Calculated properties

formula  symmetry  method  result
BaMg10Zn2  Fmmm, no. 69  r²SCAN  ε′(633 nm) -24; ε2 at 633 nm 18
C16H16CdN6O8  P-1  r²SCAN+rVV10  elastic tensor component C45 0.2 GPa; elastic tensor component C46 3.4 GPa; elastic tensor component C56 1.8 GPa
AlCu2MnSe4  I-4, no. 82  r²SCAN  shear modulus 18.7 GPa; Young modulus 51.3 GPa; Poisson's coefficient ν 0.37; ρ 4.95 g/cc; bulk modulus of elasticity 65.5 GPa; universal anisotropic index 1.2
Au14SnZn  P4/mmm, no. 123  r²SCAN  shear modulus 12.5 GPa; Young modulus 36.5 GPa; Poisson's coefficient ν 0.46; ρ 17.3 g/cc; bulk modulus of elasticity 143 GPa; universal anisotropic index 0.96